DFT-r2SCAN predicts that interstitial hydrogen near the interface of a HfO$_2$/SiO$_2$ stack on Si$_{0.75}$Ge$_{0.25}$(001) strained to the Si lattice (1.3 Å into the amorphous SiO2 from interface 1, the upper (001) face of Si0.75Ge0.25 against SiO2, bonded to 1 Si at charge +1, bonded to 1 Si at charge -1, Fermi level at the VBM of Si0.75Ge0.25, against H2 molecules) (remark: one site in one model; its rebonding leaves an atom further out short of a bond; not converged with the cell's size; not checked against measurements) has an E$_f$ (q = +1) of 1.00 eV.
rev-vdW-DF2 gives Cu(cyclo[CH2CH2CHCHCH2CHCHCH]) adsorbed on Al/Cu-terminated η2-CuAl(001) (axes b < c < a) (remark: this method missed its lab check) a ΔE$_f$ (vs. Cu(s), CH$_4$(g), H$_2$(g)) of 7.89 eV.
HISS predicts that Al-site Zn near the a-Al$_2$O$_3$/a-InGaZnO$_4$ interface (0.9 Å into the amorphous Al2O3 from interface 1, at a site bonded to 4 O, Fermi level at the VBM of amorphous InGaZnO4, against hcp Zn and fcc Al) (remark: one site in one model; a hybrid's energy for a metal is a doubtful reference; not checked against measurements) has an E$_f$ (q = -1) of 7.61 eV.
DFT-r2SCAN predicts that oxygen interstitial close to the amorphous ZrO$_2$/amorphous SiO$_2$ interface (0.4 Å into the amorphous ZrO2 from interface 1, bonded to 1 O + 1 Zr at charge +2, bonded to 1 Si + 1 Zr at charge -2, Fermi level at the VBM of amorphous ZrO2, against O2 molecules) (remark: one site in one model; includes a wider rearrangement of the stack; not converged with the cell's size; not checked against measurements) has an E$_f$ (q = +2) of 0.66 eV, an E$_f$ (q = +1) of 0.48 eV, an E$_f$ (q = 0) of 1.09 eV, an E$_f$ (q = -1) of 1.79 eV and an E$_f$ (q = -2) of 2.25 eV.
RPBE//rev-vdW-DF2 predicts that atomic O adsorbed on Rh(100) (remark: the same calculation in rev-vdW-DF2 missed its lab check) has a formation energy w.r.t. H$_2$O(g) + H$_2$(g) of 0.68 eV.
optB88-vdW//rev-vdW-DF2 predicts that Si/Ti-terminated Ti$_5$Si$_3$(0001) with adsorbed NH$_2$ (remark: the same calculation in rev-vdW-DF2 missed its lab check; the program warned about an electronic state) has a formation energy w.r.t. NH$_3$(g) + H$_2$(g) of -1.59 eV.
DFT-HSE06 gives P on Si's site near the interface of SiO2 on Si(001) (model 3) (1.5 Å into the amorphous SiO2 from interface 2, at a site bonded to 4 O, Fermi level at the VBM of Si, against black P and Si) (remark: one site in one model; includes a wider rearrangement of the stack; not checked against measurements) an E$_f$ (q = 0) of 4.34 eV.
HISS gives interstitial O near the interface of HfSiO4 on Si(001) (0.8 Å into the amorphous HfSiO4 from interface 2, the lower (001) face of Si against HfSiO4, bonded to 2 Hf at charge 0, bonded to 1 Hf + 1 Si at charge -2, Fermi level at the VBM of Si, against O2 molecules) (remark: one site in one model; the defect moves or rebonds away from this site; its depth differs with its charge; not checked against measurements) an E$_f$ (q = -2) of -1.17 eV.
RPBE//rev-vdW-DF2 predicts that AlI$_4$ on θ-CuAl$_2$(101), Al/Cu termination (remark: the same calculation in rev-vdW-DF2 missed its lab check) has a ΔE$_f$ (vs. Al(s), HI(g), H$_2$(g)) of -4.11 eV.
optB88-vdW//rev-vdW-DF2 gives Al/Ru-terminated RuAl(110) with adsorbed CH$_2$C(C)CH (remark: the same calculation in rev-vdW-DF2 missed its lab check) a formation energy w.r.t. CH$_4$(g) + H$_2$(g) of 4.74 eV.
optB88-vdW//rev-vdW-DF2 predicts that SiHCl2 adsorbed on Ni-terminated δ-Ni2Si(100) (axes b < a < c) precovered with 22.9 Ni per nm² (1.05 nm² cell) (remark: the same calculation in rev-vdW-DF2 missed its lab check on clean surfaces) has an E$_{form}$ (ref. HCl(g), SiH$_4$(g), H$_2$(g)) of -4.00 eV and an E$_{ads}$ − E$_{ads}$(clean surface), positive if weaker of -0.76 eV.
DFT-r2SCAN gives O-site N near the a-Al$_2$O$_3$/a-InGa$_3$Zn$_2$O$_8$ interface (1.8 Å into the amorphous Al2O3 from interface 1, at a site bonded to 2 Al + 1 Ga, Fermi level at the VBM of amorphous InGa3Zn2O8, against N2 molecules and O2 molecules) (remark: one site in one model; not checked against measurements) an E$_f$ (q = +1) of 3.88 eV, an E$_f$ (q = 0) of 4.74 eV and an E$_f$ (q = -1) of 6.37 eV.
r2SCAN+rVV10//rev-vdW-DF2 gives CH$_2$OH on C$_6$H$_6$-precovered Mo(110) (1.7 C$_6$H$_6$/nm²) (1.75 nm² surface supercell) (remark: the same calculation in rev-vdW-DF2 missed its lab check on clean surfaces) an E$_{form}$ (ref. CH$_4$(g), H$_2$O(g), H$_2$(g)) of 0.55 eV.
RPBE//rev-vdW-DF2 predicts that CCN adsorbed on Pt(111) (remark: the same calculation in rev-vdW-DF2 missed its lab check) has an E$_{form}$ (ref. CH$_4$(g), NH$_3$(g), H$_2$(g)) of 4.42 eV.
r2SCAN+rVV10//rev-vdW-DF2 predicts that atomic H on H-precovered Ru(0001) (9.8 H/nm²) (1.02 nm² surface supercell) (remark: the same calculation in rev-vdW-DF2 missed its lab check on clean surfaces) has an energy of formation from H$_2$(g) of -0.63 eV and an E$_{ads}$ − E$_{ads}$(clean surface), positive if weaker of 0.10 eV.
rev-vdW-DF2 gives SiH$_2$ adsorbed on the Si-terminated Mo$_3$Si(110) surface pre-covered by 5.9 O nm⁻² (1.35 nm² surface supercell) (remark: this method missed its lab check on clean surfaces; the layer rearranges into a higher form than its reference, and a lower one may exist) a formation energy w.r.t. SiH$_4$(g) + H$_2$(g) of -0.83 eV and an E$_{ads}$ − E$_{ads}$(clean surface), positive if weaker of 0.17 eV.
HISS predicts that H interstitial near the o-Hf$_{0.5}$Zr$_{0.5}$O$_2$(100)/a-SiO$_2$ interface (2.3 Å into the orthorhombic Hf0.5Zr0.5O2 from interface 1, bonded to 1 O at charge +1, bonded to 1 Si at charge -1, Fermi level at the VBM of orthorhombic Hf0.5Zr0.5O2, against H2 molecules) (remark: one site in one model; the H stays a proton, with its electrons on the stack's own atoms; not checked against measurements) has an E$_f$ (q = 0) of 2.60 eV.
DFT-HSE06 gives interstitial In near the interface of amorphous HfO2 on amorphous InGaZn4O7 (2.7 Å into the amorphous HfO2 from interface 1, bonded to 5 O at charge +3, bonded to 2 Hf + 3 O at charge +1, Fermi level at the VBM of amorphous InGaZn4O7, against tetragonal In) (remark: one site in one model; not converged with the cell's size; a hybrid's energy for a metal is a doubtful reference; not checked against measurements) an E$_f$ (q = +3) of -8.43 eV and an E$_f$ (q = +2) of -3.77 eV.
DFT-r2SCAN predicts that Ga on Si's site near the interface of SiO2 on the polar faces of Al0.25Ga0.75N (6.0 Å into the amorphous SiO2 from interface 1, the metal face, (0001), of Al0.25Ga0.75N against SiO2, at a site bonded to 4 O, Fermi level at the VBM of Al0.25Ga0.75N, against α-Ga and Si) (remark: one site in one model; includes a wider rearrangement of the stack; not checked against measurements) has an E$_f$ (q = -1) of 5.87 eV.
DFT-HSE06 gives an O vacancy near the monoclinic-HfO$_2$(001)/amorphous-SiO$_2$ interface (0.8 Å into the monoclinic HfO2 from interface 2, at a site bonded to 2 Hf, Fermi level at the VBM of monoclinic HfO2, against O2 molecules) (remark: one site in one model; a lower state of another sort isn't counted; not checked against measurements) an E$_f$ (q = +2) of -1.45 eV.
RPBE//rev-vdW-DF2 predicts that Co/Si-terminated CoSi$_2$(110) with adsorbed CH$_3$CH(CH$_2$)NCHCNC(CH$_3$)CH$_3$ (remark: the same calculation in rev-vdW-DF2 missed its lab check) has an E$_{form}$ (ref. CH$_4$(g), NH$_3$(g), H$_2$(g)) of 10.10 eV.
r2SCAN+rVV10 gives a Mo vacancy near the interface of amorphous SiO2 on monolayer MoS2 (3.1 Å into the monolayer MoS2 from interface 2, at a site bonded to 6 S, Fermi level at the VBM of monolayer MoS2, against bcc Mo) (remark: one site in one model; includes a wider rearrangement of the stack; the carrier is trapped on other atoms nearby; not converged with the cell's size; not checked against measurements) an E$_f$ (q = 0) of 7.54 eV.
r2SCAN+rVV10//rev-vdW-DF2 predicts that Ni(EtCp) adsorbed on Ni/Si-terminated NiSi(111) precovered with 1.3 (EtCp) per nm² (1.54 nm² surface supercell) (remark: the same calculation in rev-vdW-DF2 missed its lab check on clean surfaces) has a ΔE$_f$ (vs. Ni(s), CH$_4$(g), H$_2$(g)) of 6.01 eV.
RPBE//rev-vdW-DF2 gives SiH$_3$SiH$_2$SiH$_2$ on the Si-precovered (14.5 atoms nm⁻²), Si-terminated tetragonal WSi$_2$(112) surface (1.24 nm² surface supercell) (remark: the same calculation in rev-vdW-DF2 missed its lab check on clean surfaces; an adsorbed state may be short-lived; the search may have missed a lower arrangement of the layer) a formation energy w.r.t. SiH$_4$(g) + H$_2$(g) of -0.11 eV and an E$_{ads}$ − E$_{ads}$(clean surface), positive if weaker of 0.12 eV.